First-principles data

We ran r2SCAN+rVV10 with HSE06 band edges on Sn at the S position in rhombohedral molybdenum disulphide (lattice site of multiplicity 3 and Wyckoff letter a, bonded to 3 Mo, bond lengths averaging 2.40 Å) and found that its 0–0 transition energy for electron capture starting from charge state 0 is 0.82 eV, its reorganization energy for electron capture by the q = 0 defect is 0.10 eV, its ⟨ħω⟩ (e⁻ capture, initial q = 0) is 25 meV, its lower bound on the electron–phonon coupling strength (Huang–Rhys S) for electron capture at defect charge 0 is 4.0, its classical activation energy for non-radiative electron capture by a centre of charge 0 is 1.25 eV and its emission bandwidth at 300 K for electron capture by a center of charge 0 is 0.18 eV.

When the initial uptake of (1,3-cyclohexadiene)(p-cymene)ruthenium after the inhibitor (dimethylamino)trimethylsilane (100 Pa; a layer with a one-molecule gap in each cell wherever it stays, which leaves SiOCH with none) on clean Ru(0001) vs. methylated amorphous SiO₂ as a proxy for SiOCH, with Si-CH₃ and OH densities of 2.8 and 1.4 nm⁻² (precursor pressure at the surface 10 Pa) is calculated with transition-state theory on rev-vdW-DF2//r2SCAN+rVV10 (no better than guessing on published processes) (remark: this method missed its lab check on sticking probabilities; first steps on ideal surfaces, not a film's selectivity; one patch of a glass that a learned potential made; the limits are for a further step that takes 1 s or no time; the slab may have a lower form; this approach missed its lab check on selectivity; uptake on Ru(0001) may be too high; uptake on SiOCH may be too low), the lower bound on log10 of the ratio of uptake rates, Ru(0001) to SiOCH, at 150 °C is 9.8, the lower bound on log10 of the ratio of uptake rates, Ru(0001) to SiOCH, at 250 °C is 3.3, the lower bound on log10 of the ratio of uptake rates, Ru(0001) to SiOCH, at 350 °C is 0.8, the upper limit of log10(R_Ru(0001)/R_SiOCH) for uptake at 150 °C is 16.1, the upper limit of log10(R_Ru(0001)/R_SiOCH) for uptake at 250 °C is 16.9 and the upper limit of log10(R_Ru(0001)/R_SiOCH) for uptake at 350 °C is 14.1.

We ran optB88-vdW//r2SCAN+rVV10 on the reaction MoCl5 → MoCl4* + Cl* at a full inhibitor layer of acetylacetone (enol) (bound by Hacac → C5H7O2* + ½ H2; 2.7 per nm²) on bare Co(0001) (1.47 nm² cell) (remark: not checked against measurements; a product has no bond to the surface, and might desorb) and found that its E(adsorbed products) − E(separated reactants) is -1.31 eV.

When MoOI₂* → MoI₂* + O* on Mo(110) is calculated with optB88-vdW//rev-vdW-DF2 (remark: the same calculation in rev-vdW-DF2 missed its lab check; the saddle has no imaginary mode on a rigid slab), the activation energy from the adsorbed reactant is 0.16 eV.

When La2PI2 in P-3m1 (r2SCAN structure) is calculated with r2SCAN + SOC (remark: without dispersion, so weakly bound layers or chains may lie too far apart), the G/A (ballistic) across (0001) is 0.0274 ×10¹⁵ S/m², the G/A (ballistic) across (10-10) is 0.248 ×10¹⁵ S/m², the G/A (ballistic) across (11-20) is 0.251 ×10¹⁵ S/m² and the G/A (ballistic) across (10-11) is 0.236 ×10¹⁵ S/m².

When the gas-phase ion-pair formation e⁻ + GaMe2(SiH3) → GaMe2⁺ + SiH3⁻ + e⁻ is calculated with r2SCAN-D4//ωB97X-D3(BJ) (remark: not checked against measurements), the thermochemical threshold at 0 K is 7.51 eV.

When the exchange of a solute Cu atom with a neighboring Rh vacancy in rhodium metal (Rh) in Fm-3m (2.69 Å hop along (0, 0.5, 0.5) in fractional coordinates) is calculated with LAK + a wind-force scattering model (remark: the same calculation in r2SCAN missed its lab check; the calculated sign isn't robust; its sign is often wrong in transition metals), the electron-wind coefficient K = Z*_wind ρ for current along the jump (negative for a push along the electron flow) is 4 μΩ·cm.

When Zr_Se point defect in suspended monolayer 1T-ZrSe₂ is calculated with rev-vdW-DF2 (remark: depends on the cell's size; the same atoms are lower as another defect; not checked against measurements), the formation energy when neutral (from hcp Zr and solid Se) is 3.25 eV, the neutral-state formation energy at the Zr-rich chemical potential limit is 1.30 eV and the neutral-state formation energy at the Se-rich chemical potential limit is 7.14 eV.

We ran LAK + Boltzmann transport with a constant mean free path on beta-magnesium silver antimonide (r²SCAN geometry) (remark: the same calculation in r2SCAN missed its lab check) and found that its 1/(e·abs(mean R_H)) at 295 K is 0.771 ×10²² cm⁻³ and its Hall mobility at 295 K normalized to a 1 nm mean free path is 1.37 cm²/(V s).

We ran B3LYP-D4/C-PCM on the first transition state in the aqueous cleavage of the Si-O bond of Si(CH3)(OH)2-OSi(OH)3 (a cluster model of a low-k organosilicate) by HF (3 further explicit waters, etchant at 1 mol/L, associative path; at this point: Si-F forms) and found that its Si(central)–O(leaving) bond length is 1.654 Å, its magnitude of the imaginary vibrational frequency is 171 cm^-1, its length of the partially formed Si-F bond is 2.184 Å and its angle between the forming bond and the leaving-group bond is 85 °.

We ran transition-state theory on rev-vdW-DF2//r2SCAN+rVV10 on the reaction [C6H6N]* + Ru(tmm)(CO)3 → [C6H6N]Ru(tmm)(CO)2* + CO (Ru(tmm)(CO)3 = tricarbonyl(trimethylenemethane)ruthenium) at a full inhibitor layer of aniline (bound by aniline + OH* → C6H6N* + H2O; 2.7 per nm²), less one molecule per cell, on a-TiO₂ with an OH site density of 4.1 sites/nm² (at a gas pressure of 10 Pa, in a 1.46 nm² simulation cell) (remark: not checked against measurements; from a constrained structure, not a true saddle; one patch of a glass that a learned potential made; with estimated vibrations) and found that its log10 of the net turnover frequency in s⁻¹ at 150 °C, neglecting competing reactions is -16.0, its log10 of the net turnover frequency in s⁻¹ at 250 °C, neglecting competing reactions is -13.1 and its log10 of the net turnover frequency in s⁻¹ at 350 °C, neglecting competing reactions is -11.1.

We ran r2SCAN on an In atom (neighbours O at 2.12, 2.18, 2.23, 2.28 and 2.30 Å; H at 1.91 Å; nearest metal In at 3.15 Å; 1.91 Å from the defect) at interstitial H (charge -1; as H on metal; nearest metals In at 1.9 Å, In at 1.9 Å, In at 3.0 Å, In at 3.1 Å and In at 3.4 Å) in amorphous indium-zinc oxide (2:1 In:Zn) (remark: not checked against measurements; a learned potential made the glass; the structure isn't a minimum in HSE06; usually not the lowest form at this charge; without the cell's charged background, about 0.2 eV higher per unit of positive charge; with the core hole its sign may differ) and found that its initial-state chemical shift of the In 1s binding energy from its mean in the defect-free film is 0.07 eV and its change in the atom's initial-state In 1s binding energy on introducing the defect is -0.21 eV.

When the reaction SiH4(g) → SiH3* + H* (dissociative adsorption) at the two atoms of one dimer (bare Si and bare Si) on adsorbate-free Si(001)-(2×1) with one Ga atom immediately below the reaction site (2.36 nm² simulation cell) is calculated with transition-state theory on HSE06-D3(BJ)//r2SCAN+rVV10 (remark: r2SCAN+rVV10 missed its lab check on barriers), the base-10 logarithm of the per-site rate (s⁻¹, per free site) of barrier crossing from the gas at 1 Torr and 400 °C is 3.8, the base-10 logarithm of the per-site rate (s⁻¹, per free site) of barrier crossing from the gas at 1 Torr and 600 °C is 3.6, the base-10 logarithm of the per-site rate (s⁻¹, per free site) of barrier crossing from the gas at 1 Torr and 800 °C is 3.5, the base-10 logarithm of the per-site rate (s⁻¹, per free site) of barrier crossing from the gas at 1 Torr and 1000 °C is 3.5, the log10 of the surface reaction rate constant in s⁻¹, starting from the adsorbed state, at 400 °C is 9.7 and the log10 of the surface reaction rate constant in s⁻¹, starting from the adsorbed state, at 600 °C is 10.1.

We ran ωB97M-V/SMD//B3LYP-D4 on the aqueous cleavage of the Si-Si bond of SiH2-Si on an edge of a ten-atom cage cut from silicon and capped with H, as on a (100) face (a cluster model of silicon) by HF (3 further explicit waters, etchant at 1 mol/L, direct path with no adduct) (remark: this method missed its lab check) and found that its Gibbs free energy of association of the separated reactants into the reactant complex at 25 °C is 26.7 kJ mol⁻¹, its relative free energy of the TS (Si-F formation, Si-Si cleavage and 3 H transfers, separated reactants = 0, 25 °C) is 108.4 kJ mol⁻¹ and its product-complex free energy at 25 °C, referenced to the free reactants is -29.7 kJ mol⁻¹.

When Fe at the Ga position in beta-gallium(III) oxide in C2/m (Ga site type: 6 × O at mean 2.00 Å, spin polarization 4 μB at q = +1 and 5 μB at q = 0) is calculated with DD-r2SCAN (remark: the spin is unsure; the carrier changes its orbital on the way; the host also self-traps holes; such barriers missed their lab check, and real ones can be far lower), the nonradiative hole capture barrier in the Marcus approximation, charge state 0 before capture is 0.00 eV.

When the reaction C3H7Cl2OSi* + H* → C3H8Cl2OSi at a full inhibitor layer of trichloro(propyl)silane (bound by Si(nPr)Cl3 + H* → SiC3H7Cl2* + HCl; 2.5 per nm²) on a-HfO₂ with an OH site density of 6.7 sites/nm² (1.19 nm² periodic slab model) is calculated with HSE06-D3(BJ)//r2SCAN+rVV10 (remark: r2SCAN+rVV10 missed its lab check on layers' densities and losses; one patch of a glass that a learned potential made), the E_a is 1.14 eV, the reaction energy to the adsorbed products is 1.09 eV, the reaction energy after desorption of the gaseous product is 2.68 eV and the desorption energy of the gaseous by-product is 1.59 eV.

We ran r2SCAN-D4/SMD//B3LYP-D4 on the GeH₂(OH)-TeGeH₃ + H₂O₂ reaction in water (Ge–Te bond oxidation, cluster model of GeTe) (explicit solvation by 3 extra waters, 1 molar etchant, oxidation in more than one elementary step) (remark: this method missed its lab check) and found that its Gibbs free energy of the fourth transition state (2 H transfers) relative to the separated reactants at 25 °C is -148.3 kJ mol⁻¹, its Gibbs energy of the fourth intermediate relative to the separated reactants (with the bond whole after the oxidant has split, 25 °C) is -160.6 kJ/mol, its Gibbs energy of the fifth transition state relative to the separated reactants (Ge-O forms, Ge-Te breaks and Te-O breaks, 25 °C) is -133.8 kJ/mol and its product-complex free energy at 25 °C, referenced to the free reactants is -216.9 kJ mol⁻¹.

We ran r2SCAN with HSE06 band edges on an As interstitial defect in HZO (HfZrO₄) in P-1 (chemically ordered alloy) (remark: a lower state may be missing) and found that its most positive stable charge state is 5 e and its minimum stable charge q_min is -3 e.

When dissolved Ta in Zr in P63/mmc is calculated with PBEsol on r2SCAN geometries (remark: the same calculation in r2SCAN missed its lab check on differences between solutes), the equilibrium E_a for diffusion via vacancies, from the ground-state site is 2.95 eV.

We ran PBEsol on P42/nmc tetragonal HfO₂:(La,F), La on 3.12% of cation sites, F on 1.56% of anion sites (fully relaxed, single Hf₃₁LaO₆₃F SQS) (remark: not checked against measurements; the tetragonal cell is distorted, and is tetragonal only on average) and found that its mean electronic dielectric constant is 5.11.

We ran optB88-vdW//rev-vdW-DF2 on bond scission in CHCC* giving CH* and C2* on the Si-terminated (111) facet of CoSi₂ bearing 16.1 Si adatoms per nm² (periodic surface cell of 1.12 square nanometres) (remark: not checked against measurements; the products may have a lower form, or attract) and found that its reaction energy at infinite separation of the adsorbed species is 1.73 eV.

When an O atom (neighbours Ga at 1.83 Å (which has 4 O), Zn at 1.98 Å (4 O), In at 2.16 Å (5 O), In at 2.57 Å (5 O); 3.87 Å from the defect) at an O vacancy (charge +2; the missing O was bonded to 3 In and 1 Zn; nearest metals Zn at 1.9 Å, In at 2.3 Å, In at 2.4 Å, In at 2.6 Å and In at 3.4 Å) in amorphous In-Ga-Zn oxide (In:Ga:Zn = 3:1:2) (1 eV broadening, energy scale calibrated to ZnO's measured peak) is calculated with r2SCAN with half a core hole (remark: not checked against measurements; a learned potential made the glass; includes a lasting rearrangement of the glass), the O K-edge XANES peak height (absolute cross section, peak 1 of 4) is 1.06 Mb, the σ_abs at O K-edge peak 2 of 4 is 1.04 Mb, the O K-edge absorption cross section at the 3rd of 4 peaks is 0.77 Mb and the O K-edge absorption cross section at the 4th of 4 peaks is 0.38 Mb.

When breakdown of Al(CH₂CHCH₂)Cl already adsorbed on Al/Ir-terminated IrAl(110) into AlCl* and CH₂CHCH₂* is calculated with optB88-vdW//rev-vdW-DF2 (remark: this method puts whole depositions too far uphill), the reaction energy at infinite separation of the adsorbed species is -0.40 eV.

We ran r2SCAN+rVV10 on a freestanding corundum-type Al₂O₃ (α phase, R-3c) nanosheet with (0001) faces and a thickness of 8 cation layers (top and bottom surfaces each with 1 HF added per 20 Å², Miller indices of the 4.8 × 4.8 × 13.0 Å cell) (remark: not checked against measurements) and found that its interlayer relaxation between cation layers 1 and 2 relative to the bulk (numbered from the surface, averaged over both faces) is -8.1 %, its interlayer relaxation between cation layers 2 and 3 relative to the bulk (numbered from the surface, averaged over both faces) is 2.4 %, its interlayer relaxation between cation layers 3 and 4 relative to the bulk (numbered from the surface, averaged over both faces) is -0.2 % and its interlayer relaxation between cation layers 4 and 5 relative to the bulk (numbered from the surface, averaged over both faces) is -0.2 %.